First-principles data

CoIn2Na3O6 [C2/m], (010) surface plane, film thickness 9.4 Å / DFT-r2SCAN / γ_surf: 1.51 J m-2
Ta2Br5Cl3 [Cm], neutral Li interstitial, 30-atom cell / DFT-HSE06 / calculated widest band gap in the vicinity of the Fermi level: 0.853 eV / calculated gap between the highest occupied and lowest unoccupied levels: 0.254 eV / total spin moment per cell: 1 μ_B / maximum site-projected spin moment: 0.230 μ_B
Al2GaN3 [P3m1], neutral aluminum vacancy (site 2 of 4), 48-atom cell, μi = μi(pure element) / r2SCAN+D3(BJ) (remark: doubtful: it includes the strain energy of another functional's geometry) / formation energy E_f: 9.20 eV
beta-AlLi5O4, (010) surface plane, film thickness 6.4 Å / DFT-r2SCAN / ionization potential: 5.00 eV
wulfenite (MoO4Pb), (001) surface plane, film thickness 15.4 Å / r2SCAN+rVV10 / ionization potential: 7.18 eV
InNi2Sb [Pmn21], (100) surface plane, film thickness 7.7 Å / DFT (LDA) / density of electronic states g(E) within roughly 0.2 eV on either side of the Fermi level: 0.596 states/eV per atom
CGeSiSn [R3m], (11-20) surface plane, film thickness 7.5 Å / PET-OMAD-S (machine-learned potential) / γ_surf: 1.19 J m-2
ordered Hf0.5Zr0.5S2 [I-4m2], (100) surface plane, film thickness 7.6 Å / SCAN / electron affinity (EA): 4.92 eV
CdSeTe2Zn2 [P3m1] / PBE+D3 / calculated smallest direct gap: 0.257 eV
Ag5Al [P2/m] / DFT (LDA) / atomic volume: 16.1 Å³/atom
γ-GaSe [R3m], neutral Se interstitial, under +2% of biaxial strain in the (0001) plane, 64-atom cell, Se-rich / PET-MAD-S 1.6 (machine-learned potential) (remark: doubtful: it includes the strain energy of another functional's geometry) / formation energy E_f: 1.08 eV
CoFe2Ni [Pmmm], (110) surface plane, film thickness 8.1 Å / DFT-r2SCAN (remark: doubtful: it includes the strain energy of another functional's geometry) / γ_surf: 2.31 J m-2
stishovite (SiO2) [P42/mnm], Nb substituting for Si, 1 in 8 / DFT-PBE / total spin moment per cell: 1 μ_B / maximum site-projected spin moment: 0.425 μ_B
ordered K0.5Na0.5 [Pm-3m] / DFT-r2SCAN / bulk modulus B0: 5 GPa
Sn3Ge2 [P4/mbm], (100) surface, 8.0 Å film / DFT-PBE / density of electronic states g(E) within roughly 0.2 eV on either side of the Fermi level: 0.429 states/eV per atom
Cd5SSe5Zn [Pm], neutral selenium vacancy (site 4 of 5), 24-atom simulation cell / HSE03 / calculated widest band gap in the vicinity of the Fermi level: 1.309 eV / calculated gap between the highest occupied and lowest unoccupied levels: 1.309 eV
ordered ZnSe0.5Te0.5 [R3m], (11-20) surface plane, film thickness 4.1 Å / DFT-r2SCAN / ionization potential: 5.84 eV
akdalaite (Al5HO8), silicon incorporated on the aluminum sublattice (site 1 of 3), site fraction 1/10 / DFT-HSE06 / calculated widest band gap in the vicinity of the Fermi level: 3.773 eV / calculated gap between the highest occupied and lowest unoccupied levels: 1.226 eV / total spin moment per cell: 1 μ_B / maximum site-projected spin moment: 0.158 μ_B
WSSe, neutral Se vacancy in a sheet, 36-atom cell, from the pure elements / MACE-MPA-0+D3(BJ) (machine-learned potential) / formation energy E_f: 2.37 eV
Mg2N6Si3Zn [P31m] / DFT-PBEsol (remark: doubtful: it includes the strain energy of another functional's geometry) / formation energy: -0.79 eV/atom
Ba2CdO6Sr3 [Pmm2] / PBE+D3 / electron effective mass: 0.42 mₑ
HT-clinoenstatite MgO3Si / HSE06@PBE / calculated energy band gap: 6.59 eV; vs lab value: MgO3Si (enstatite, Pbca): band gap 8.8 eV (300 K, normal-incidence specular reflectance)
AuBiCuSn [P3m1] / PET-OMat-S (machine-learned potential) / bulk modulus B0: 70 GPa
TaMoGe2Si2 [Amm2] / DFT-PBE / a-axis lattice constant: 4.687 angstrom / unit cell dimension b: 4.688 angstrom / cell parameter along the c axis: 8.220 angstrom / density: 8.795 g/cm³ / nearest-neighbor distance averaged over all atoms: 2.694 angstrom / mean interatomic distance between tantalum and its 10 nearest neighbouring atoms: 2.716 angstrom